rhombohedral HfZrGeP (space group #160) by LAK → calculated band gap 0.00 eV
cubic Ag3VTe4 (space group #215) by DFT-r2SCAN (remark: without LO-TO splitting) → highest zone-center phonon 259 cm-1
YFe2SiP (space group I4mm) by SevenNet-l3i5 (machine-learned potential) → lowest optical phonon at the zone centre (negative if imaginary) 152.2 cm⁻¹
trigonal LiInS2 (space group #156) by WC → calculated smallest direct gap 2.329 eV [lab value: LiInS2 (Pna21): band gap = 3.6 eV]
tetragonal YSc2GaO (space group #123) by SevenNet-l3i5 (machine-learned potential) → elastic constant C44 37.85 GPa, Poisson's ratio (Hill average) 0.345, longitudinal speed of sound in a polycrystal 6.085 km/s, transverse speed of sound in a polycrystal 2.962 km/s, elastic Debye temperature 374.6 K
cubic Ca2ScNbO6 (space group #225) by DFT-HSE06 → density 4.091 g/cm³, mean distance to the nearest neighbour 2.137 Å, lattice constant a 7.989 Å, mean distance from the Ca site to its 12 nearest neighbours 2.825 Å
tetragonal HgSnN2 (space group #122) by PET-OMat-S (machine-learned potential) → lowest optical phonon at the zone centre (negative if imaginary) 53.51 cm⁻¹
triclinic CdPb5S2Se4 (space group #1) by DFT-PBEsol → lowest optical phonon at the zone centre (negative if imaginary) 35.53 cm⁻¹
monoclinic Ba2MgIn3 (space group #8) by mBEEF (remark: doubtful: it includes the strain energy of another functional's geometry) → formation energy -0.52 eV/atom
monoclinic Ga2Al2AsSb3 (space group #8) by DFT-HSE06 → formation energy -0.31 eV/atom
tetragonal Pb4S2SeTe (space group #99), under uniaxial strain of +3% in the [100] direction by DFT-PBEsol → volume 28.8 Å³/atom
tetragonal SrCu2Se2 (space group #139) by DFT-HSE06 → calculated band gap 1.73 eV